AM05 run on cotunnite (PbCl2) (Pnma) finished: computed band gap = 3.77 eV; vs observed: band gap = 4.88 eV (orthorhombic, 298 K)
r²SCAN0 run on Mg₇Si₄O₁₆H₂ (#5) finished: computed band gap = 7.87 eV